formula  case  method  remark  mean reaction energy between zero coverage and this coverage [eV]  mean energy change of the reaction on going from 6.6 nm⁻² to this coverage [eV]
partially Br-substituted Ge(110):H (one H per top Ge atom, 8.8 H nm⁻² exchanged for Br)  reaction H(surface) + HBr(g) → Br(surface) + H2(g), surface unit cell of 1.36 nm²  RPBE//r2SCAN+rVV10  r2SCAN+rVV10 missed its lab check on metals; a rebuilt layer, which a real surface needn't reach  -0.32  -0.15